Formula  Symmetry  Functional  Result
InAlGa2O6  Cm  r2SCAN  V/N 11.0 Å³ per atom
Ba2ZrSnN4  I-4  optB88-vdW  K_0 78 GPa